Simulation summary

- PdNiGe2 in P2_1/m, (010) facet, d_slab = 7.1 Å: DFT-PBE work function Φ 4.47 eV
- Si2CGe in R3m, at a (0001) biaxial strain of +0.5%, indices referred to the ordered structure's axes: DFT-PBE D(E) averaged from about 0.4 eV below to about 0.4 eV above E_F 0.199 states/eV per atom
- Cd2SbPS6 in Cm, nanosheet, 1 layer thick: HSEsol theoretical smallest direct gap 2.553 eV
- CdHgSTe in P3m1, (11-20) facet, d_slab = 8.7 Å: DFT-PBE conduction band minimum below the vacuum level 4.20 eV
- PbSnTe2 in P4/mmm, (110) facet, d_slab = 9.6 Å: DFT-PBEsol theoretical smallest direct gap 0.235 eV
- cubic europium(II) fluoride, (111) facet, d_slab = 10.0 Å: DFT-PBEsol magnetic moment per atom 2.33 μB per atom
- GeSi3 in P3m1: GFN1-xTB (tight binding) elastic tensor component C44 31.93 GPa, ν_H 0.281, longitudinal wave speed c_L in a polycrystal 6.876 km s⁻¹, aggregate shear-wave velocity V_S 3.796 km s⁻¹, elastic Debye temperature θ_D 445.7 K
- lithium hydride in Fm-3m, (110) facet, d_slab = 11.4 Å: DFT-r2SCAN surface energy 0.79 J/m2
- chalcopyrite zinc germanium arsenide, (110) facet, d_slab = 10.2 Å: DFT-PBE surface energy 0.58 J/m2
- Fe3C2 in I4/mmm: SevenNet-l3i5 (machine-learned potential) (remark: doubtful: it relaxed to a cell whose proportions differ from the given one's by over 8%) bulk modulus B_0 336 GPa
- RbGdSe2 in R-3m, (11-20) facet, d_slab = 6.3 Å: MACE-MPA-0 (machine-learned potential) surface energy 0.61 J/m2
- baddeleyite-type titanium dioxide in P2_1/c, (001) facet, d_slab = 12.3 Å: DFT-HSE06 conduction band minimum below the vacuum level 4.38 eV; vs experiment: TiO2 (rutile, P42/mnm): electron affinity = 4 eV (single crystal, vacuum-reduced n-type, derived using Au work function 4.9 eV, Au Schottky barrier height)